Q: What does r2SCAN give for As4 Au1 Sn5 [No. 139]?
A: The shear modulus μ is 32.9 GPa, the Young's modulus (Y) is 85.4 GPa, the transverse contraction ratio is 0.30, the density is 7.66 g/cm3, the bulk modulus of elasticity is 70.9 GPa and the universal anisotropy index A^U is 1.6.

Task: estimate the HSE06 result for LiSc(CO3)2 [R-3].
Answer: calculated E_gap 6.0 eV

Task: estimate the r2SCAN shifted to the HSE06 gap result for K3Li2CuF8 [P-3m1].
Answer: calculated absorption edge offset above Eg 0.01 eV, energy at which direct absorption first reaches 10 per micrometre 2.28 eV, direct-transition absorption coefficient α(589 nm) 0.00 per μm and η_max of an ideal 0.5 μm thick solar cell (direct transitions only) 16.0 %

Q: What does r2SCAN+U give for F6 Ni1 Pd1 Zn1 [No. 163]?
A: The mean atomic volume is 12 A^3/atom.